DFT results

- Ta₂K₄Se₉ (P1): DFT-r2SCAN ρ_calc 4.12 g/cm3, energy relative to competing phases 39 meV atom⁻¹, atomization energy per atom 3.86 eV atom⁻¹
- Ba6Sr4V6O25 (P1): DFT-r2SCAN ρ_calc 4.45 g/cm3, energy relative to competing phases 26 meV atom⁻¹, atomization energy per atom 5.99 eV atom⁻¹
- Sn₂CaF₉ (P1): DFT-r2SCAN ρ_calc 3.67 g/cm3, atomization energy per atom 4.45 eV atom⁻¹
- Sc₂Ni₇O₁₀ (P1̄): r2SCAN+U ρ_calc 5.80 g/cm3, energy relative to competing phases 58 meV atom⁻¹